Computed values

AlGa3In4Sb8 (Cm), cadmium-on-gallium substitution (site 2 of 3), 1-in-6 replacement by DFT-HSE06 -> ΔE_sub 0.7 eV
GaRh2CaGe (I4mm), cadmium-on-gallium substitution, 1-in-5 replacement by PET-OMAD-S (machine-learned potential) -> ΔE_sub 1.6 eV
W3MoS7Se (Pm), Cl substituting for S (site 6 of 7), 1 in 28 by r2SCAN+rVV10 -> ΔE_sub 1.6 eV
rhombohedral CuScO2, tantalum-on-scandium substitution, 1-in-7 replacement by DFT-PBEsol -> ΔE_sub 4.4 eV
AlB2-type ScB2 (P6/mmm), C substituting for B, 1 in 16 by rSCAN (remark: doubtful: it includes the strain energy of another functional's geometry) -> ΔE_sub 0.5 eV
Zn4Pd5Zr (P4/mmm), mercury-on-zinc substitution (site 2 of 2), 1-in-16 replacement by PET-OMAD-S (machine-learned potential) -> ΔE_sub 0.9 eV
coesite (silica), zinc-on-silicon substitution (site 1 of 2), 1-in-8 replacement by DFT-PBEsol -> ΔE_sub 9.0 eV
tetradymite-type Sb2SeTe2 (R-3m), aluminum-on-antimony substitution, 1-in-14 replacement by rVV10 -> ΔE_sub -0.7 eV
Ge2Si3 (I41), B substituting for Si (next to 1 Ge and 3 Si), 1 in 24 by r2SCAN+SOC (remark: doubtful: it includes the strain energy of another functional's geometry) -> ΔE_sub 0.8 eV
Bi2Si2O7 (C2/m), tin-on-silicon substitution, 1-in-6 replacement by PET-OMAD-S+D3(BJ) (machine-learned potential) -> ΔE_sub 4.7 eV
CuPd9Zr2 (P4/mmm), yttrium-on-zirconium substitution, 1-in-4 replacement by r2SCAN+D3(BJ)-ATM -> ΔE_sub 0.1 eV
Hf2Ge (I4/mcm), niobium-on-hafnium substitution, 1-in-16 replacement by DFT-r2SCAN -> ΔE_sub 0.3 eV
GaZnScO4 (Imma), magnesium-on-gallium substitution, 1-in-4 replacement by OFR2 (remark: doubtful: it includes the strain energy of another functional's geometry) -> ΔE_sub 0.3 eV
InPdSr (Pnma), cadmium-on-palladium substitution, 1-in-8 replacement by DFT-r2SCAN -> ΔE_sub 0.9 eV
KCNSe (P21/c), sodium-on-potassium substitution, 1-in-8 replacement by DFT-PBEsol (remark: doubtful: the cell isn't fully relaxed) -> ΔE_sub 0.4 eV
MgCu2SnTe4 (I-42m), Nb substituting for Sn, 1 in 4 by DFT-HSE06 (remark: doubtful: it includes the strain energy of another functional's geometry) -> ΔE_sub 0.7 eV
AlCuRhTi (F-43m), zinc-on-aluminum substitution, 1-in-8 replacement by DFT-PBEsol -> ΔE_sub 0.9 eV
Ga6In2P7As (R3m), cadmium-on-gallium substitution (site 6 of 6), 1-in-18 replacement by MACE-MPA-0 (machine-learned potential) -> ΔE_sub 0.6 eV
Sn5Ge7Si4 (P3m1), aluminum-on-tin substitution (next to 3 Si and 1 Sn), 1-in-15 replacement by MS-B86bl (remark: doubtful: it includes the strain energy of another functional's geometry) -> ΔE_sub -0.3 eV
copper germanium sulfide (Imm2), bromine-on-sulfur substitution (next to 2 Cu and 2 Ge), 1-in-15 replacement by DFT-PBEsol -> ΔE_sub 0.9 eV
Au5Sn (R32), Pb substituting for Sn, 1 in 4 by DFT-r2SCAN -> ΔE_sub 0.2 eV
Sc4SbTe3 (Cmmm), As substituting for Sb, 1 in 4 by DFT-PBEsol -> ΔE_sub -1.1 eV
AuCo2Si4 (R-3m), silver-on-gold substitution, 1-in-4 replacement by r2SCAN+SOC -> ΔE_sub 0.6 eV
Sn2Ta2S7Se (P3m1), phosphorus-on-sulfur substitution (site 1 of 7), 1-in-28 replacement by optPBE-vdW -> ΔE_sub 1.9 eV